Si(111) with an on-top H monolayer (one per top Si) in which Cl replaces H at an areal density of 5.2 nm⁻², recoil ejection of SiCl from the surface, single trajectory, recoil energy 8.998 eV, whole SiCl group kicked along the outward surface normal, 3 Si–Si bonds to the surface, group's Si atom 2.07 Å below the topmost atom, 1.15 nm² cell, 0 K
functional: r2SCAN molecular dynamics
out-of-plane translational kinetic energy of the SiCl group at time 129.84 fs: 0.73 eV